trigonal PtAs (P-3m1, trigonal) / r2SCAN meta-GGA / occupation n_5d per Pt atom: 8.8 / band center ε_5d − EF of occupied Pt states: -3.57 eV / occupation n_4s per As atom: 1.7 / band center ε_4s − EF of occupied As states: -11.40 eV / occupation n_4p per As atom: 3.3 / band center ε_4p − EF of occupied As states: -4.08 eV
monoclinic Rb3ScCr2S6 (C2/m, monoclinic) / r2SCAN meta-GGA / occupation n_4p per Rb atom: 6.0 / DOS-weighted average of E − E_VBM over occupied Rb 4p states: -11.19 eV / occupation n_3d per Sc atom: 1.6 / occupation n_3d per Cr atom: 4.6 / DOS-weighted average of E − E_VBM over occupied Cr 3d states: -1.78 eV / occupation n_3p per S atom: 4.9
monoclinic C2H3KS3 (P21/c, monoclinic) / r2SCAN+rVV10 / occupation n_3p per K atom: 6.0 / DOS-weighted average of E − E_VBM over occupied K 3p states: -12.65 eV / occupation n_2p per C atom: 3.3 / occupation n_1s per H atom: 0.7 / DOS-weighted average of E − E_VBM over occupied H 1s states: -6.07 eV / occupation n_3p per S atom: 4.4
orthorhombic La2Ag3Ga (Pmm2, orthorhombic) / r2SCAN meta-GGA / occupation n_5d per La atom: 2.2 / band center ε_5d − EF of occupied La states: -2.11 eV / occupation n_4f per La atom: 0.2 / band center ε_4f − EF of occupied La states: -1.59 eV / occupation n_4d per Ag atom: 9.7 / band center ε_4d − EF of occupied Ag states: -5.12 eV